Simulation summary

LDA predicts that Ga₅InN₆ [Pmm2, No. 25] has a theoretical E_g^dir of 1.129 eV.
TM predicts that AgIrS2 [P-3m1] has a theoretical E_g^dir of 0.757 eV.
r²SCAN gives Cd2Hg4S3Se3 [P3m1] (+3.6% biaxial strain in the (0001) plane) (remark: doubtful: the gap is so narrow that the bands may be crossed or inverted) a theoretical E_g^dir of 0.066 eV.
evGW0@r2SCAN gives C2H2N2S2 [Pbca] a theoretical E_g^dir of 5.457 eV.